| Formula | Space group | System | Functional | Average DOS within approximately ±0.2 eV of the Fermi level [states/eV per atom] |
|---|---|---|---|---|
| TaNb4Ru5 | P2/m, monoclinic | at a pressure of 7.5 GPa | LDA (VWN) | 0.671 |